DFT results

At the r2SCAN + SOC level, Ca5Pt3 (I4/mcm) (after r2SCAN structural relaxation) shows a ρ₀λ product along a (constant mean free path approximation) of 42.0 ×10⁻¹⁶ Ω m², a (ρ₀λ)_c, constant mean free path of 30.2 ×10⁻¹⁶ Ω m² and a resistivity × mean free path (constant MFP, based on direction-averaged conductivity) of 37.2 ×10⁻¹⁶ Ω m².
At the rev-vdW-DF2 level, interstitial cobalt within the layer of free-standing single-layer 1T-SnS2 (remark: the same atoms are lower as another defect; not checked against measurements) shows a binding energy of the free neutral atom to the sheet (positive if bound) of 3.78 eV.
At the HSE06 on r2SCAN+rVV10 geometries level, a missing O atom at the (010) 180° domain wall of ferroelectric orthorhombic ZrO2 (space group Pca2₁) (Pbca-like wall, tetragonal mode reversed, polar layers in registry, charge state 0, defect at (0.25, 0.25, 0.25) in the nonpolar parent cell, 4-fold coordinated O site, one defect per 54 Å² of wall, wall motion with O passing through the cation plane) (remark: not checked against measurements) shows an energy barrier for the domain wall to step through the defect in the easier direction of 0.797 eV, a harder-direction activation barrier for a domain-wall step across the defect of 0.817 eV, an overall migration barrier of the domain wall past the defect in the easier direction of 0.797 eV, an overall migration barrier of the domain wall past the defect in the harder direction of 0.817 eV and an E_b of the pristine domain wall (same wall area) of 0.768 eV.
At the r2SCAN+rVV10 level, an Mo atom at an interstitial site inside a suspended 2H-MoSe2 monolayer (remark: such values missed their lab check) shows a (+2/+1) CTL above the VBM of -0.16 eV, a (+2/+1) CTL below the CBM of 1.73 eV and an ε(+2/+1) vs. vacuum of -5.74 eV.
At the ωB97X-D3(BJ) level, gaseous Mo(CO)4(SMe2)⁺ (doublet, cation of: tetracarbonyl(dimethyl sulfide)molybdenum) shows a distance from the Mo centre to the nearest ligand C atom of 2.000 Å, a largest Mo–C separation between centre and ligand of 2.103 Å, a distance between the molybdenum and sulfur atoms of 2.418 Å, a C-Mo-C bond angle (min.) of 90 degrees, a widest C–Mo–C angle of 180 degrees and a minimum C-Mo-S angle of 90 degrees.
At the ωB97M-V//ωB97X-D3(BJ) level, the reaction RuF3Cl(g) + e⁻ → RuF3(g) + Cl⁻(g) (remark: not checked against measurements; a ground state's spin is unsure) shows a thermodynamic threshold (T = 0 K) of -1.38 eV.
According to transition-state theory on optB88-vdW//r2SCAN+rVV10, the reaction O-H* + Si2Cl6 → O-Si(SiCl3)Cl2* + HCl at a full inhibitor layer of (dimethylamino)trimethylsilane (bound by SiMe3(NMe2) + H* → SiC3H9* + C2H7N; 2.8 per nm²), less one molecule per cell, on amorphous SiO2 with 4.1 OH per nm² (1.45 nm² cell, gas at 10 Pa) (remark: not checked against measurements; one patch of a glass that a learned potential made; the slab has a lower form; with estimated vibrations) has an Arrhenius activation energy of the reaction from the adsorbed state at 400 °C of 1.18 eV, a log10 of the first-order rate constant for reaction of the adsorbed species, in s⁻¹, at 400 °C of 2.9, a log10 of the back-reaction rate constant in s⁻¹ at 400 °C of 4.7, a base-10 logarithm of the product desorption rate constant in s⁻¹ at 400 °C of 13.0 and a log10 of the probability of reaction per gas-surface collision at 400 °C of -9.0.
At the r2SCAN on r2SCAN+rVV10 geometries level, intact adsorbed MoCl5 on W(110) (clean surface) (surface coverage 0.88 nm⁻²) (remark: may be in another magnetic state; at best metastable, as a reacted form is lower) shows a work function (WF) of the surface with the adsorbed species of 5.63 eV.
At the r2SCAN+rVV10 level, Ca-substituted Pbca ZrO2 (antipolar orthorhombic), Ca/(all cations) = 3.12%, compensating O vacancy site fraction = 1.56% (film constrained in plane to the (001) net of the polar phase, biaxially strained by +3%, own lowest-energy orientation, alloy modeled by one Zr31CaO63 SQS) (remark: not checked against measurements) shows an energy relative to the polar o-phase (Pca2_1) film of -28.9 meV per formula unit.
At the harmonic transition-state theory on r2SCAN+rVV10//rev-vdW-DF2 level, Ir(CH2CHCHCH2)* dissociation to Ir(CH2CHCCH2)* + H* at the (211) surface of iridium (remark: the same calculation in rev-vdW-DF2 missed its lab check on barriers) shows a log10 of the forward rate constant in s⁻¹ at 200 °C of 6.2, a log10 of the forward rate constant in s⁻¹ at 300 °C of 7.3, a log10 of the forward rate constant in s⁻¹ at 400 °C of 8.1 and a log₁₀(k_−1/s⁻¹), reverse step, per site with θ = 1 for each reacting adsorbate, T = 300 °C of 6.9.
At the scalar-relativistic PBE0 level, a two-atom system of uncharged B and Sr in free space (state: lowest found, energy reference: free atoms) (remark: not checked against measurements) shows a potential energy of interaction with the atoms 0.125 Å apart of 8972.7 eV, a potential energy of interaction with the atoms 0.15 Å apart of 6475.3 eV, a potential energy of interaction with the atoms 0.2 Å apart of 3745.5 eV, a potential energy of interaction with the atoms 0.25 Å apart of 2417.9 eV, a potential energy of interaction with the atoms 0.3 Å apart of 1664.2 eV and a potential energy of interaction with the atoms 0.35 Å apart of 1163.4 eV.
According to DD-r2SCAN + one-dimensional multiphonon theory with HSE06 coupling, V_Si–Te_Si in Si-I (spin-polarized, total moment 1 μB at charge state -1 and 0 μB at charge state -2) (remark: it has rearranged away from the named sites; one vibration describes it poorly; depends on where the coupling is taken; such values missed their lab check badly, and real capture can be far faster) has a direct nonradiative multiphonon electron capture cross section at T = 300 K, initial charge state -1 of 2.1e-19 cm².